DFT results

compound  symmetry  theory  result  experimental value
In2Sr3P4  Pnnm, orthorhombic  r2SCAN+rVV10  D_calc 4.27 g cm⁻³; ΔE vs. competing phases -12 meV per atom; crystal binding energy relative to isolated atoms 3.84 eV atom⁻¹  density 4.28 g/cm³ (orthorhombic, X-ray density)
KBeF3 (potassium trifluoroberyllate)  Cmc21, orthorhombic  r2SCAN+rVV10  D_calc 2.50 g cm⁻³; ΔE vs. competing phases 6 meV per atom; crystal binding energy relative to isolated atoms 4.90 eV atom⁻¹  -
α-ThC2  C2/c  vdW-DF3-opt2  D_calc 9.23 g cm⁻³; ΔE vs. competing phases -32 meV per atom; DOS at EF 0.38 per eV per atom  density 9 g/cm³ (monoclinic, 298 K)
NaAgTiF6  P312  r2SCAN+rVV10  D_calc 4.04 g cm⁻³; ΔE vs. competing phases 4 meV per atom; crystal binding energy relative to isolated atoms 4.65 eV atom⁻¹  -